Simulation summary

| compound | symmetry | system | theory | remark | formation energy E_f [eV] |
|---|---|---|---|---|---|
| SnAl4Cu4Pd | #8 | neutral native tin interstitial, 30-atom simulation cell, with respect to the elemental phases | PBE | doubtful: it includes the strain energy of another functional's geometry | 3.46 |
| tetragonal copper cadmium germanium selenide | - | neutral germanium-on-cadmium antisite, 32-atom simulation cell, with respect to the elemental phases | optB88-vdW | doubtful: it includes the strain energy of another functional's geometry | 1.29 |
| RuPd2NiGe2 | P-4m2 | neutral Ru-on-Ni antisite, 24-atom cell, from the pure elements | PBEsol | - | 1.37 |
| Ga3In2Sb5 | #1 | neutral gallium vacancy (site 2 of 3), 30-atom simulation cell, with respect to the elemental phases | r2SCAN+D3(BJ)-ATM | doubtful: it includes the strain energy of another functional's geometry | 2.36 |